Within r2SCAN+rVV10, Sc₃KO₅ (Cmcm) is found to have a mass density of 3.75 g/cm³, an E_hull (compound itself excluded from the hull) of 68 meV per atom and a cohesive energy of the solid of 6.57 eV atom⁻¹. Bi2O5 (C2/c) was studied in r2SCAN, where its mass density equals 8.77 g/cm³, its E_hull (compound itself excluded from the hull) equals 213 meV per atom and its cohesive energy of the solid equals 3.42 eV atom⁻¹. Within r2SCAN, Ta9Zn2 (P-1) is found to have a mass density of 15.30 g/cm³, an E_hull (compound itself excluded from the hull) of 86 meV per atom, a cohesive energy of the solid of 6.75 eV atom⁻¹ and a density of states at the Fermi level of 0.98 per eV per atom. Within r2SCAN, ErGa (Cmcm) is found to have a mass density of 8.60 g/cm³, an E_hull (compound itself excluded from the hull) of -44 meV per atom and a density of states at the Fermi level of 0.54 per eV per atom. Within r2SCAN, NbTa₂Ti₂CoO₁₂ (Cmm2) is found to have a mass density of 6.61 g/cm³ and a cohesive energy of the solid of 6.83 eV atom⁻¹. Within r2SCAN, Cd2Cr3IrS8 (Pmma) is found to have a mass density of 5.09 g/cm³, an E_hull (compound itself excluded from the hull) of 7 meV per atom and a cohesive energy of the solid of 4.00 eV atom⁻¹. Within r2SCAN, CuLuSe₂ (Pnma) is found to have a mass density of 7.32 g/cm³, an E_hull (compound itself excluded from the hull) of 17 meV per atom and a cohesive energy of the solid of 4.67 eV atom⁻¹. In the lab, CuLuSe2 (trigonal, P-3) shows a density of 7.35 g/cm³ (X-ray). VTaO₅ (Pnma) was studied in r2SCAN, where its mass density equals 4.50 g/cm³, its E_hull (compound itself excluded from the hull) equals -39 meV per atom and its cohesive energy of the solid equals 6.67 eV atom⁻¹. AlOsSb (Cmce) was studied in r2SCAN+rVV10, where its mass density equals 10.18 g/cm³, its E_hull (compound itself excluded from the hull) equals 331 meV per atom, its cohesive energy of the solid equals 5.05 eV atom⁻¹ and its density of states at the Fermi level equals 0.15 per eV per atom. AlW₃ (P4/nmm) was studied in r2SCAN, where its mass density equals 15.43 g/cm³, its E_hull (compound itself excluded from the hull) equals 39 meV per atom, its cohesive energy of the solid equals 6.92 eV atom⁻¹ and its density of states at the Fermi level equals 0.52 per eV per atom. Within r2SCAN, Cu₂NdO₄ (C2/c) is found to have a mass density of 6.86 g/cm³ and an E_hull (compound itself excluded from the hull) of -42 meV per atom. MoB₂O₆ (P2₁) was studied in r2SCAN+rVV10, where its mass density equals 3.52 g/cm³ and its cohesive energy of the solid equals 6.19 eV atom⁻¹.